First-principles data

B3LYP-D4/C-PCM run on first intermediate in the aqueous cleavage of the Ge-Ge bond of GeH2(OH)-GeH3 (a cluster model of germanium) by OH⁻ with N(CH3)4⁺, 3 further explicit waters, etchant at 1 mol/L, its parts already together, associative path; at this point: adduct finished: Ge-Ge bond distance (bond to the leaving group) = 2.438 Å
B3LYP-D4/C-PCM run on first transition state in the aqueous cleavage of the Ge-Ge bond of Ge(OGeH3)3-GeH3 (a cluster model of germanium under its native oxide) by HF2⁻, 3 further explicit waters, etchant at 1 mol/L, associative path; at this point: Ge-F forms finished: Ge-Ge bond distance (bond to the leaving group) = 2.422 Å, abs(ν_imag) = 48 1/cm, interatomic distance r(Ge-F) for the developing bond = 2.686 Å, attack angle relative to the bond to the leaving group = 70 deg
B3LYP-D4/C-PCM run on the third intermediate in the aqueous cleavage of the Ge-Ge bond of Ge(OH)2F-GeH3 (a cluster model of germanium) by F⁻, 3 further explicit waters, etchant at 1 mol/L, associative path; at this point: with the bond broken and a new group on the center finished: Ge-Ge bond distance (bond to the leaving group) = 4.389 Å
B3LYP-D4/C-PCM run on intermediate in the aqueous cleavage of the Ge-Ge bond of GeH(GeH3)2-GeH3 (a cluster model of germanium) by HF with H3O⁺, 3 further explicit waters, etchant at 1 mol/L, its parts already together, dissociative path; at this point: with the bond broken and nothing in its place finished: Ge-Ge bond distance (bond to the leaving group) = 3.156 Å